Computed values

BeNa2SiO4 [Pca21] by DFT-r2SCAN -> net magnetic moment μ 0.00 Bohr magnetons per atom
Nb2Y5O12 [C2/m] by r2SCAN+rVV10 -> net magnetic moment μ 0.00 Bohr magnetons per atom
ScCu2Te3 [C2/m] by r2SCAN+rVV10 -> net magnetic moment μ 0.00 Bohr magnetons per atom
Al8Cu4Ag3LiTe16 [I-4] by HSEsol -> net magnetic moment μ 0.00 Bohr magnetons per atom
Nb15OsN16 [Fmm2] by DFT-r2SCAN -> net magnetic moment μ 0.00 Bohr magnetons per atom
PdHf [Cmcm] by DFT-r2SCAN -> net magnetic moment μ 0.00 Bohr magnetons per atom
BiPd6Sc [Fm-3m] by DFT-r2SCAN -> net magnetic moment μ 0.00 Bohr magnetons per atom
Sr2GeSiAs4 [I-4] by r2SCAN+rVV10 -> net magnetic moment μ 0.00 Bohr magnetons per atom
Li2KAsSe4 [I-42m] by r2SCAN+rVV10 -> net magnetic moment μ 0.00 Bohr magnetons per atom
ZrGa2I6 [R-3] by r2SCAN+D4 -> net magnetic moment μ 0.00 Bohr magnetons per atom
CdGa4Sb4S [Cm] by DFT-r2SCAN -> net magnetic moment μ 0.00 Bohr magnetons per atom
Cr5Mo4 [I4/mmm] by DFT-r2SCAN -> net magnetic moment μ 0.00 Bohr magnetons per atom
SrZrB2O6 [R-3] by r2SCAN0 -> net magnetic moment μ 0.00 Bohr magnetons per atom
NiHg4Ag8Ge3O16 [P1] by DFT-r2SCAN -> net magnetic moment μ 0.00 Bohr magnetons per atom
Au6Sr2Si3 [P-62m] by DFT-r2SCAN -> net magnetic moment μ 0.00 Bohr magnetons per atom
CsCl-type AlGd by DFT-r2SCAN -> net magnetic moment μ 0.00 Bohr magnetons per atom
Sc2SeS2 [C2/m] by DFT-r2SCAN -> net magnetic moment μ 0.00 Bohr magnetons per atom
BiPbZnSb [R3m] by r2SCAN+rVV10 -> net magnetic moment μ 0.00 Bohr magnetons per atom
rocksalt-derived NbMg2N3 [C2/m] by DFT-PBEsol -> net magnetic moment μ 0.00 Bohr magnetons per atom
Ruddlesden-Popper Zn2K3F7 by DFT-r2SCAN -> net magnetic moment μ 0.00 Bohr magnetons per atom
NbKN2 [Pbca] by DFT-r2SCAN -> net magnetic moment μ 0.00 Bohr magnetons per atom
AuCa16Si7O32 [Cm] by DFT-r2SCAN (remark: the magnetic order is undecided) -> net magnetic moment μ 0.05 Bohr magnetons per atom
In2TeSe4 [C2/m] by r2SCAN+rVV10 -> net magnetic moment μ 0.00 Bohr magnetons per atom
orthorhombic CsCaI3 [Pnma] by r2SCAN+rVV10 -> net magnetic moment μ 0.00 Bohr magnetons per atom
AgBiO2 [P21/m] by optB86b-vdW -> net magnetic moment μ 0.00 Bohr magnetons per atom
Zn2Ba6O [P21/c] by r2SCAN+rVV10 (remark: the magnetic order is undecided) -> net magnetic moment μ 0.04 Bohr magnetons per atom
PtGeSb [P2/m] by DFT-r2SCAN -> net magnetic moment μ 0.00 Bohr magnetons per atom
Sn8ZnBe7As16 [I-4] by r2SCANh -> net magnetic moment μ 0.00 Bohr magnetons per atom
TaLi6RbO6 [R-3m] by r2SCAN+rVV10 -> net magnetic moment μ 0.00 Bohr magnetons per atom
CaMg28HgCr2O32 [Fmmm] by DFT-HSE06 (remark: the magnetic order is undecided) -> net magnetic moment μ 0.00 Bohr magnetons per atom
Sb2S [P-3m1] by r2SCAN+D4 -> net magnetic moment μ 0.00 Bohr magnetons per atom
WSn16Ca7O32 [P1] by DFT-r2SCAN -> net magnetic moment μ 0.00 Bohr magnetons per atom